Simulation summary

Q: What does PET-OMat-S (machine-learned potential) give for Ga2 Li3 (R$\bar{3}$m)?
A: The ΔH$_f$ is -0.33 eV per atom.

Task: estimate the GGA-PBEsol result for C2 Mo1 Si1 (P6$_3$mc).
Answer: ΔH$_f$ 0.29 eV per atom

Task: estimate the PET-OMAD-S (machine-learned potential) result for Ge3 Si3 Ti2 W1 (C2).
Answer: ΔH$_f$ -0.45 eV per atom

Task: estimate the optB86b-vdW result for Mo1 Re1 S4 (Pm) (remark: doubtful: it includes the strain energy of another functional's geometry).
Answer: ΔH$_f$ -0.74 eV per atom

Task: estimate the PBE+SOC result for S1 Sb2 Te2 (P2$_1$/m) (remark: doubtful: it includes the strain energy of another functional's geometry).
Answer: ΔH$_f$ -0.13 eV per atom

Task: estimate the SevenNet-l3i5+D3(BJ) (machine-learned potential) result for Mo3 S5 Se1 Te2 W1 (Pm).
Answer: ΔH$_f$ -0.73 eV per atom

Task: estimate the MACE-MPA-0 (machine-learned potential) result for Al2 Cu1 (Immm).
Answer: ΔH$_f$ -0.06 eV per atom
In experiments on Al2 Cu1 (θ, I4/mcm), the formation enthalpy is -40.2 kJ/mol.

Q: What does GGA-PBE give for orthorhombic LaScO$_3$ (Pnma) (remark: doubtful: it includes the strain energy of another functional's geometry)?
A: The ΔH$_f$ is -3.61 eV per atom.